{"compound": "Sn2CSi2", "space_group": "R3m", "method": "SevenNet-0 (machine-learned potential)", "C44 [GPa]": 20.83, "Hill-averaged Poisson ratio": 0.380, "Vickers hardness (empirical model) [GPa]": 2.261, "longitudinal wave velocity of the polycrystalline aggregate [km/s]": 3.982, "transverse acoustic velocity vT in polycrystalline form [km/s]": 1.753, "elastic Debye temperature θD [K]": 214.1}
{"compound": "TaNbN2", "space_group": "P3m1", "method": "MACE-MPA-0 (machine-learned potential)", "C44 [GPa]": 42.02}
{"compound": "AgLi5AlSn", "space_group": "R3m", "method": "PET-OMat-S (machine-learned potential)", "C44 [GPa]": 19.68}
{"compound": "Mg3CdZn2Se6", "space_group": "P3m1", "method": "PET-OMat-S (machine-learned potential)", "C44 [GPa]": 15.45, "Hill-averaged Poisson ratio": 0.330, "longitudinal wave velocity of the polycrystalline aggregate [km/s]": 4.147, "transverse acoustic velocity vT in polycrystalline form [km/s]": 2.090, "elastic Debye temperature θD [K]": 234.6}
{"compound": "Sc2GaN3", "space_group": "I4/mmm", "system": "on the lattice of Sc2AlN3", "method": "PET-MAD-S 1.6 (machine-learned potential)", "C44 [GPa]": 168.4}
{"compound": "FeCo5Pd2", "space_group": "P3m1", "method": "MACE-MPA-0 (machine-learned potential)", "C44 [GPa]": 47.65}
{"compound": "Mo", "space_group": "Im-3m", "experimental value": "C44 109.2 GPa (bcc, 298 K), Poisson's ratio 0.32 (isotropic), longitudinal speed of sound 6.47 km/s (bcc, polycrystal), transverse speed of sound 3.4 km/s (293 K), Debye temperature 460 K (bcc)", "method": "DFT (PBE)", "C44 [GPa]": 102.8, "Hill-averaged Poisson ratio": 0.299, "longitudinal wave velocity of the polycrystalline aggregate [km/s]": 6.455, "transverse acoustic velocity vT in polycrystalline form [km/s]": 3.457, "elastic Debye temperature θD [K]": 458.4}
{"compound": "MgZr2N3I", "space_group": "P4/mmm", "method": "PET-OMAD-S (machine-learned potential)", "C44 [GPa]": 26.93, "Hill-averaged Poisson ratio": 0.271, "longitudinal wave velocity of the polycrystalline aggregate [km/s]": 5.657, "transverse acoustic velocity vT in polycrystalline form [km/s]": 3.172, "elastic Debye temperature θD [K]": 425.2}
{"compound": "KYCr2O6", "space_group": "P4/mmm", "method": "PET-OMat-S (machine-learned potential)", "C44 [GPa]": 89.23}
{"compound": "Hf2CrN3", "space_group": "I4/mmm", "method": "PET-OMat-S (machine-learned potential)", "C44 [GPa]": 96.14, "Hill-averaged Poisson ratio": 0.268, "longitudinal wave velocity of the polycrystalline aggregate [km/s]": 6.012, "transverse acoustic velocity vT in polycrystalline form [km/s]": 3.386, "elastic Debye temperature θD [K]": 504.9}
{"compound": "NbNiCuAl", "space_group": "P4mm", "method": "PET-OMat-S (machine-learned potential)", "C44 [GPa]": 113.9, "Hill-averaged Poisson ratio": 0.314, "longitudinal wave velocity of the polycrystalline aggregate [km/s]": 5.802, "transverse acoustic velocity vT in polycrystalline form [km/s]": 3.019, "elastic Debye temperature θD [K]": 421.2}
{"compound": "YCd4SbO4", "space_group": "P4/mmm", "system": "on the lattice of YCd4AsO4", "method": "SevenNet-l3i5 (machine-learned potential)", "C44 [GPa]": 12.14, "Hill-averaged Poisson ratio": 0.407, "longitudinal wave velocity of the polycrystalline aggregate [km/s]": 4.268, "transverse acoustic velocity vT in polycrystalline form [km/s]": 1.688, "elastic Debye temperature θD [K]": 220.2}